{"formula": "tetragonal Ba24HfO40Sn7", "sg": "No. 119", "xc": "HSE06", "mean atomic volume [Å^3/atom]": 18.5}
{"formula": "Ba11Sr4CdO16", "sg": "I4/mmm", "xc": "r2SCAN0", "mean atomic volume [Å^3/atom]": 19.5}